First-principles data

Q: What does rev-vdW-DF2 give for decomposition of adsorbed Rh(CH2CHCH2)2(CH2CHCH) to adsorbed Rh(CH2CHCH2)2 and adsorbed CH2CHCH on the Rh(100) surface (remark: the path may not begin at the reactant's pose)?
A: The Rh-C distance in the transition state (breaking bond) is 2.52 Å, the magnitude of the transition state's imaginary frequency (rigid slab) is 188 cm-1, the net Bader charge on the adsorbate in the transition state is -0.51 e and the zero-point correction to the forward barrier is -0.02 eV.